Computed values

DFT-HSE06 gives the (010) surface of triclinic vanadium dioxide in P-1 (thickness t = 5.0 Å) a CBM depth below vacuum of 4.57 eV.
DFT-PBEsol predicts that the (110) surface of monoclinic MnCo<sub>4</sub>Pd in P2/m (thickness t = 4.4 Å) has a density of states within about 0.2 eV of the Fermi energy of 1.264 states/eV per atom and a largest local spin magnetic moment μ<sub>spin</sub> of 3.839 μB.